{"compound": "intermetallic Ta₂Pd₃", "space_group": "I4/mmm", "system": "(110)-oriented surface, 7.9 Å film", "method": "HSEsol", "work function [eV]": 4.35}
{"compound": "intermetallic Ti₈Ta", "space_group": "I4/mmm", "system": "(100)-oriented surface, 8.7 Å film", "method": "HSE06 hybrid DFT", "work function [eV]": 3.23}